First-principles data

C12H16Cl2CuN4O4 in #14 by r2SCAN+rVV10 shifted to the HSE06 gap => refractive index at 589 nm (at 12° from c) 1.52, refractive index at 589 nm (along b) 1.79, refractive index at 589 nm (at 34° from a) 1.80
Rb3Ag2Cl5 in #71 by r2SCAN+rVV10 shifted to the HSE06 gap => refractive index at 589 nm (along a) 1.74, refractive index at 589 nm (along b) 1.79, refractive index at 589 nm (along c) 1.78
Ce2CdN2Te2 in P42/nmc by r2SCAN shifted to the HSE06 gap => refractive index at 589 nm (across c) 3.90, refractive index at 589 nm (along c) 3.92
CaPmReN4 in #11 by r2SCAN shifted to the HSE06 gap => refractive index at 589 nm (at 13° from c) 2.33, refractive index at 589 nm (along b) 2.35, refractive index at 589 nm (at 11° from a) 2.44
CsLiThSe3 in Cmcm by r2SCAN+rVV10 shifted to the HSE06 gap => refractive index at 589 nm (along a) 2.50, refractive index at 589 nm (along b) 2.28, refractive index at 589 nm (along c) 2.44
kurgantaite SrCaB5O9Cl·H2O by r2SCAN shifted to the HSE06 gap => refractive index at 589 nm (at 37° from b) 1.64, refractive index at 589 nm (at 50° from c) 1.65, refractive index at 589 nm (at 22° from a) 1.68
Rb3Sc(AsO4)2 in #164 by r2SCAN shifted to the HSE06 gap => refractive index at 589 nm (across c) 1.72, refractive index at 589 nm (along c) 1.71
Na3HoEr2Te6 in #12 by r2SCAN+rVV10 shifted to the HSE06 gap => refractive index at 589 nm (perpendicular to the ab plane) 2.71, refractive index at 589 nm (along a) 3.01, refractive index at 589 nm (along b) 3.01
Tl3CuMn2Cl9 in #12 by r2SCAN+U shifted to the HSE06 gap => refractive index at 589 nm (at 13° from c) 2.00, refractive index at 589 nm (at 10° from a) 2.32, refractive index at 589 nm (along b) 3.62
NaTlAg2Cl6 in R3 by r2SCAN+rVV10 shifted to the HSE06 gap => refractive index at 589 nm (across c) 2.13, refractive index at 589 nm (along c) 2.08
Ag8SnSe6 in Pmn21 by r2SCAN shifted to the HSE06 gap => refractive index at 589 nm (along a) 3.31, refractive index at 589 nm (along b) 3.19, refractive index at 589 nm (along c) 3.21
CsNaCuAs in #11 by r2SCAN+rVV10 shifted to the HSE06 gap => refractive index at 589 nm (at 30° from c) 2.68, refractive index at 589 nm (along b) 3.31, refractive index at 589 nm (at 40° from a) 3.16